Computed values

compound	space group	theory	remark	result
Tb3CuSiS7	P63	HSE06	4f levels left out	theoretical direct gap Eg^dir 2.90 eV
Cs3SbO3	P2_13, no. 198	HSE06	-	theoretical direct gap Eg^dir 4.29 eV; theoretical electronic band gap Eg with SOC included 4.24 eV; theoretical lowest direct energy gap with spin–orbit effects 4.26 eV
Sc2WH6 (scandium tungsten hydride)	Fm-3m, no. 225	HSE06	-	theoretical direct gap Eg^dir 1.58 eV; theoretical electronic band gap Eg with SOC included 1.48 eV; theoretical lowest direct energy gap with spin–orbit effects 1.48 eV
Na2FeCl2F4	C2/m, no. 12	HSE06	-	theoretical direct gap Eg^dir 2.41 eV
Tl5PS4F2	Amm2	HSE06	-	theoretical direct gap Eg^dir 2.42 eV; theoretical electronic band gap Eg with SOC included 2.10 eV; theoretical lowest direct energy gap with spin–orbit effects 2.28 eV
CsCr(SO4)2	P-3, no. 147	r2SCAN+U	-	theoretical direct gap Eg^dir 3.43 eV
Rb2KCaF5 (rubidium potassium calcium fluoride)	P4/mmm, no. 123	HSE06	-	theoretical direct gap Eg^dir 7.40 eV; theoretical electronic band gap Eg with SOC included 7.40 eV
CuAsP	P2_1/c, no. 14	r2SCAN	-	theoretical direct gap Eg^dir 0.90 eV
anticotunnite disodium sulfide	-	HSE06	-	theoretical direct gap Eg^dir 3.23 eV; theoretical electronic band gap Eg with SOC included 3.22 eV
RbKNa2I4 (rubidium potassium sodium iodide)	P2/m, no. 10	HSE06	-	theoretical direct gap Eg^dir 4.78 eV; theoretical electronic band gap Eg with SOC included 4.43 eV; theoretical lowest direct energy gap with spin–orbit effects 4.43 eV
SrMg2Hf2O7	I4/mmm	HSE06	-	theoretical direct gap Eg^dir 5.83 eV; theoretical electronic band gap Eg with SOC included 5.31 eV; theoretical lowest direct energy gap with spin–orbit effects 5.72 eV
Tl2AgSbCl6	P2_1/c, no. 14	r2SCAN+rVV10	-	theoretical direct gap Eg^dir 2.66 eV; theoretical electronic band gap Eg with SOC included 1.86 eV